First-principles data

- wurtzite magnesium telluride, ε_biax = -0.75% in the (0001) plane: WC lowest optical phonon frequency at Γ (imaginary shown as negative) 34.88 1/cm